Computed values

Si (space group Fd-3m), in uniaxial strain normal to (110), lateral lattice held
functional: r2SCAN
small-strain constrained modulus: 198 GPa

RuAl (space group Pm-3m, no. 221), in uniaxial strain normal to (100), lateral lattice held
functional: r2SCAN
small-strain constrained modulus: 344 GPa

C (space group Fd-3m, no. 227), in uniaxial strain normal to (100), lateral lattice held
functional: r2SCAN
small-strain constrained modulus: 1116 GPa

InP (space group F-43m, no. 216), in uniaxial strain normal to (111), lateral lattice held
functional: r2SCAN
small-strain constrained modulus: 129 GPa

LiTaO3 (space group R3c, no. 161), LiNbO3-type structure, in uniaxial strain normal to (10-10), lateral lattice held
functional: r2SCAN
small-strain constrained modulus: 248 GPa

Al2O3 (space group R-3c, no. 167), corundum-type structure, in uniaxial strain normal to (10-10), lateral lattice held
functional: r2SCAN
small-strain constrained modulus: 502 GPa

W (space group Im-3m, no. 229), in uniaxial strain normal to (111), lateral lattice held
functional: r2SCAN
small-strain constrained modulus: 534 GPa

Rh (space group Fm-3m, no. 225), in uniaxial strain normal to (111), lateral lattice held
functional: r2SCAN
small-strain constrained modulus: 545 GPa